DFT (LDA) gives the (010) surface of V2O5 (Pmmn) (17.4 Å film) a surface energy of 0.9 J/m2.
DFT-r2SCAN gives a neutral Pt vacancy in A15 Nb3Pt (Pm-3n) (32-atom cell, Nb-rich) a formation energy of 3.1 eV.
DFT-PBE predicts that Ga substituting for Au (GaAu) (site 1 of 3) in Au$_2$CuSn$_3$ (P-31m, trigonal) (25% Ga doping) has a lattice constant a of 7.632 Å, a lattice constant c of 5.373 Å, a mean distance from the doped site to its 8 nearest neighbours of 2.854 Å and a change in volume per atom of 1.252 %.
r²SCAN+SOC gives the (100) facet of TiW (Cmmm, orthorhombic) (9.4 Å thick layer) (remark: doubtful: it includes the strain energy of another functional's geometry) a surface energy of 2.9 J/m2.